First-principles data

* antimony monophosphide in P-1, No. 2, P_{Sb}⁰ defect, 36-atom cell: r2SCAN-L (remark: doubtful: the cells may differ in a second way, such as a distortion that only some of them made, so their differences needn't come from the stated change) density of states within about 0.4 eV of the Fermi level 0.144 states/eV per atom
* indium(II) bromide in Pnna, No. 52, (0 0 1) face, 10.3 Å film: HSE calculated smallest direct gap 3.728 eV
* spinel FeV₂O₄, Au_{Fe} defect, 1 in 4: GGA-PBEsol lattice constant a 8.370 Å, mean distance from the doped site to its 4 nearest neighbours 2.169 Å, change in volume per atom 2.937 %
* Ta3W5 in Im-3m, Nb substituting for Ta, 1 in 12: HSE substitution energy 0.10 eV
* ZrTiSnSe₆ in P3m1, No. 156, Ga_{Sn} defect, 1 in 4: rev-vdW-DF2 density of states within about 0.4 eV of the Fermi level 0.336 states/eV per atom
* Ag₂Cu₂TiS₄ in I-42m, No. 121, Al_{Ti} defect, 1 in 4: r2SCAN+D3(BJ) substitution energy 2.64 eV
* Ca₂PF in Pmmn, No. 59, (0 1 0) face, 8.5 Å film: LAK (remark: doubtful: it includes the strain energy of another functional's geometry) surface energy 0.86 J/m²
* γ-Nb4N3 in I4/mmm, Sc substituting for Nb (4-fold site), 1 in 20: N12 density of states within about 0.4 eV of the Fermi level 0.448 states/eV per atom
* TiTaN in P3m1, Zr substituting for Ti, 11.1% Zr: r²SCAN lattice constant a 3.042 Å, lattice constant c 4.868 Å, mean distance from the doped site to its 3 nearest neighbours 2.188 Å, change in volume per atom 1.740 %
* BaCu2HfSe4 in I222, (001) surface, 8.5 Å film: GGA-PBEsol ionization potential 5.35 eV
* Ti₂RuAu in P4/mmm, No. 123, (1 1 0) face, 8.6 Å film: r2SCAN+SOC work function 4.36 eV
* Ti₄TaV₃C₄ in R3m, No. 160, Zr_{Ti} defect (site 2 of 2), 1 in 8: r2SCAN+SOC density of states within about 0.4 eV of the Fermi level 0.738 states/eV per atom
* BaNpP₂O₈ in C2/c, No. 15, V_{Np}⁰ defect, 48-atom cell: GGA-PBEsol mean outward shift of the defect site's first shell of neighbours 0.265 Å, largest shift of a host atom 0.550 Å
* Sc₂IrAg in Fm-3m, No. 225, (1 1 0) face, 9.3 Å film: HSE12s+SOC density of states within about 0.2 eV of the Fermi level 0.557 states/eV per atom
* Sc₃SnCN in P-3m1, No. 164, S_{N} defect, 1 in 6: GGA-PBEsol substitution energy 0.65 eV
* CaIrSn in P31m, neutral Ir vacancy (next to 6 Ca and 3 Sn), 27-atom cell: rev-vdW-DF2 density of states within about 0.4 eV of the Fermi level 0.496 states/eV per atom